{"compound": "Ca4PdCd3", "space_group": "P4/mmm", "method": "r2SCAN", "energy of formation [eV per atom]": -0.4}